| compound | symmetry | method | orientationally averaged effective hole mass (harmonic average) [m₀] | modulus of rigidity (Hill average) [GPa] | isotropic Young's modulus in the Voigt–Reuss–Hill (VRH) scheme [GPa] | c11 [GPa] | c12 [GPa] |
|---|---|---|---|---|---|---|---|
| Zn6S2Se3Te | P3m1 | DFT-LDA | 0.259 | 30.87 | 80.93 | 114.7 | 53.01 |